First-principles data

Compound & Space group & Functional & K$_{0}$ [GPa] \\
\hline
tetragonal RbNaLi$_{2}$O$_{2}$ & P4/nmm, tetragonal & r2SCAN & 28 \\
orthorhombic SrRh$_{2}$B$_{2}$ & Fddd, orthorhombic & PBE & 142 \\
orthorhombic AlMoO$_{4}$ & Cmmm, orthorhombic & r2SCAN+U & 245 \\
γ-LiAlO$_{2}$ & - & r2SCAN & 101 \\